Calculated properties

crystal; symmetry; system; functional; remark; result
alpha-quartz silica; -; (B_Si–Cu_i) defect complex, net spin 1 μB at charge -1 and 0 μB at charge -2, in a metastable form at charge -1; DD-r2SCAN; "it has rearranged away from the named sites; one charge is never the lowest (negative U)"; "charge-state transition level (2−/−) referenced to the VBM 6.78 eV; charge-state transition level (2−/−) under the CBM 3.80 eV"
otherwise uncovered (10-10) GaN at a lateral lattice strain of +1.5%; -; reaction H* + H* → H2(g) (recombinative desorption) at two bonded surface atoms (Ga-H and N-H), 1.35 nm² cell; RPBE//r2SCAN+rVV10; r2SCAN+rVV10 missed its lab check on barriers; "forward activation energy 2.36 eV; reverse barrier from the adsorbed products 0.77 eV"
monoclinic zirconia; -; Ni_Zr, charge +1, spin 1/2, about C1 symmetry, nucleus: Zr with 7 O at 2.04 to 2.42 Å, 2.42 Å from the atom with the most spin; r2SCAN on HSE06 geometries; "not checked against measurements; a lower, rearranged state exists"; C_Q(⁹¹Zr) -46.9 MHz
a-InGaZnO (In:Ga:Zn = 2:1:2); -; "O atom (neighbours Zn at 2.01 Å (which has 5 O), In at 2.20 Å (6 O), In at 2.21 Å (6 O), In at 2.22 Å (4 O); 2.66 Å from the defect) at an O vacancy holding two H (charge 0; as two H on metals; the missing O was bonded to 3 In and 1 Zn; nearest metals In at 2.0 Å, Zn at 2.1 Å, In at 2.2 Å, In at 2.3 Å and Zn at 3.6 Å)"; HSE06 on r2SCAN geometries; "such values missed their lab check; a learned potential made the glass"; "electric quadrupole coupling constant C_Q of the O-17 nucleus 3.32 MHz; electric-field-gradient (EFG) asymmetry η 0.65"
gallium zinc oxide (amorphous, 1 Ga per 1 Zn); -; "Ga atom (bonded to 5 O; to 4 O without the defect; 3.31 Å from the defect) at an O vacancy (charge +2; the missing O was bonded to 2 Ga and 2 Zn; nearest metals Ga at 1.9 Å, Zn at 2.2 Å, Zn at 2.3 Å, Ga at 3.3 Å and Zn at 3.6 Å)"; HSE06 on r2SCAN geometries; "such values missed their lab check; a learned potential made the glass; includes a lasting rearrangement of the glass"; ⁷¹Ga quadrupole coupling constant (C_Q) -14.9 MHz
β-Ga2O3; C2/m; Li on Ga's site next to a vacancy of O, on the Ga site with 4 O neighbours at a mean 1.84 Å and the O site with 3 Ga neighbours at a mean 1.91 Å, net spin 1 μB at charge +1 and 0 μB at charge 0; DD-r2SCAN + one-dimensional multiphonon theory with HSE06 coupling; "other routes probably dominate; such values missed their lab check badly, and real capture can be far faster"; direct multiphonon electron capture cross-section at room temperature, charge state +1 2.7e-24 cm²
clean RuO2(110) surface; -; ordered monolayer of the carboxylic acid C19H38O2 (R-COOH → RCOO* + H*, R = octadecyl, H* on a surface anion), 5.1 molecules per nm², 2 per cell; r2SCAN+rVV10 on rev-vdW-DF2 geometries; "not checked against measurements; r2SCAN+rVV10's magnetism here may be an artefact; not every molecule is bonded to the surface; protons moved, so the layer isn't quite the equation's product; without spin, though the layer may be magnetic"; energy of reaction per attached molecule starting from the unfunctionalised substrate and the gas (negative if downhill) -3.35 eV
single Cu adatom on the Al(111) surface whose outermost layer is one-quarter Sn; -; -; transition-state theory on RPBE with r2SCAN+rVV10's prefactor; "not checked against measurements; the adatom is metastable, as it's lower once it enters or rearranges the surface; the added element's arrangement is assumed; the prefactor is assumed, and may be tenfold off"; "surface exchange rate per path for the adatom at 25 °C 2e+06 s⁻¹; surface exchange rate per path for the adatom at 100 °C 3.6e+07 s⁻¹; surface exchange rate per path for the adatom at 250 °C 9.9e+08 s⁻¹; surface exchange rate per path for the adatom at 400 °C 6.3e+09 s⁻¹"
an intermediate of the gas-phase ligand exchange Nb(N(CH3)2)5 + AlH(CH3)2 → NbH(N(CH3)2)4 + Al(N(CH3)2)(CH3)2; -; singlet, with both the old and the new bonds; ωB97M-V//ωB97X-D3(BJ); not checked against measurements; enthalpy relative to the separated reactants at 298 K -148.4 kJ/mol
InGaZnO4 in the amorphous phase; -; "Zn atom (with a share of the trapped electrons; neighbours O at 1.94, 2.02 and 2.11 Å; nearest metal Ga at 2.58 Å; 1.56 Å from the defect) at an O vacancy with one H 2.3 Å away (charge -1; as H on metal; the missing O was bonded to 1 In and 2 Ga; the metals nearest to the vacant site are Ga at 1.5 Å, Zn at 1.6 Å, Zn at 2.3 Å, Ga at 2.5 Å and Ga at 3.0 Å)"; DFT-r2SCAN; "such values missed their lab check; a learned potential made the glass; metals trap two of the electrons, and in HSE06 such forms are almost never as stable as charge +1"; "⁶⁷Zn NQCC (C_Q) -15.3 MHz; electric-field-gradient (EFG) asymmetry η 0.83"
gaseous Zn(OiPr)2; -; name: diisopropoxozinc; binary-encounter-Bethe (BEB) theory on G0W0 levels//ωB97X-D3(BJ); this method missed its lab check; peak electron-impact total ionization cross section (TICS) 23.3 Å²
ordered Hf0.5Zr0.5O2; Pc, #7; (C_O–W_Hf) defect complex, polar orthorhombic phase, Hf and Zr in alternate (001) planes, charge 0, at a 3-fold site of O, C1 symmetry, local vibrational mode: the only one, mainly a stretch of W-C; DFT-r2SCAN; its lab check passed, but had no case like this; harmonic vibrational frequency shift on substituting ¹³C for the defect's ¹²C -39.2 cm-1